With mBEEF, we obtain for neutral N at an interstitial site in AuAg<sub>3</sub> [I4/mmm] (Au-rich limit, 32-atom supercell) (remark: doubtful: it includes the strain energy of another functional's geometry) a formation energy of 3.8 eV.

With r2SCAN, we obtain for a neutral O vacancy (next to 3 Ga) in ZnGa<sub>2</sub>GeO<sub>6</sub> [P-3m1] (40-atom cell, μ<sub>i</sub> = μ<sub>i</sub>(pure element)) a formation energy of 4.5 eV.

With r2SCAN, we obtain for a neutral Ru self-interstitial in ordered Sr<sub>0.5</sub>Ca<sub>0.5</sub>RuGe [P4mm] (24-atom cell, μ<sub>i</sub> = μ<sub>i</sub>(pure element)) a formation energy of 2.7 eV.

With r2SCAN, we obtain for a neutral Ge vacancy (site 4 of 5) in SnGe<sub>5</sub> [P2<sub>1</sub>] (Sn-rich limit, 24-atom supercell) a formation energy of 2.2 eV.

Calculations on a neutral La vacancy (next to 1 Al and 6 Sn) in La<sub>4</sub>AlSn<sub>3</sub> [Pmm2] (32-atom cell, μ<sub>i</sub> = μ<sub>i</sub>(pure element)) with MACE-MPA-0 (machine-learned potential) yield a formation energy of 2.5 eV.

Calculations on a neutral Mg vacancy (site 2 of 2) in Mg2Sn3ZnO6 [Pm] (24-atom cell, from the pure elements) with LDA (remark: doubtful: it includes the strain energy of another functional's geometry) yield a formation energy of 5.7 eV.

With r2SCAN, we obtain for a neutral Sn vacancy (site 1 of 4) in a sheet of ordered Mg<sub>0.5</sub>Zn<sub>0.5</sub>Sn<sub>2</sub>O<sub>3</sub> (36-atom cell, μ<sub>i</sub> = μ<sub>i</sub>(pure element)) a formation energy of 2.9 eV.

Calculations on a neutral He interstitial in FePd6Zn5 [C2/m] (24-atom cell, from the pure elements) with r2SCAN yield a formation energy of 3.8 eV.

Calculations on the neutral palladium vacancy (VPd) in tetragonal BaPdGeSi2 [#107] (45-atom cell, chemical potentials of the pure elements) with r2SCAN yield a formation energy of 2.8 eV.

With PET-OMat-S (machine-learned potential), we obtain for a neutral Cu vacancy (6-fold site) in YCu<sub>4</sub>Ga [Cmmm] (36-atom cell, μ<sub>i</sub> = μ<sub>i</sub>(pure element)) a formation energy of 0.8 eV.

With r2SCAN+rVV10, we obtain for a neutral Mn vacancy (site 1 of 2) in ZnMn<sub>2</sub>SnO<sub>6</sub> [R3] (40-atom cell, μ<sub>i</sub> = μ<sub>i</sub>(pure element)) a formation energy of 4.1 eV.

With PBEsol, we obtain for a neutral Cu vacancy (site 1 of 2) in Cu<sub>2</sub>In<sub>2</sub>SiS<sub>6</sub> [Cc] (44-atom cell, μ<sub>i</sub> = μ<sub>i</sub>(pure element)) a formation energy of 0.8 eV.

Calculations on a neutral Zr antisite on the Cu site (next to 1 Cu, 2 S, 2 Te and 2 Zr) in Cu<sub>2</sub>ZrSTe<sub>2</sub> [P-1] (24-atom cell, μ<sub>i</sub> = μ<sub>i</sub>(pure element)) with r2SCAN yield a formation energy of -0.2 eV.

Calculations on a neutral Sn antisite on the In site (site 1 of 4) in In<sub>9</sub>Sn<sub>2</sub>Bi [P4/mmm] (24-atom cell, μ<sub>i</sub> = μ<sub>i</sub>(pure element)) with PBEsol yield a formation energy of 0.0 eV.

With r2SCAN, we obtain for a neutral Sb vacancy (site 2 of 3) in Ga2Al6As5Sb3 [Cm] (48-atom cell, from the pure elements) a formation energy of 3.0 eV.

Calculations on a neutral Sb antisite on the Ga site (3-fold site) in Ga<sub>2</sub>B<sub>5</sub>P<sub>6</sub>Sb [R3m] (42-atom cell, μ<sub>i</sub> = μ<sub>i</sub>(pure element)) with r2SCAN+D3(BJ)-ATM yield a formation energy of 3.3 eV.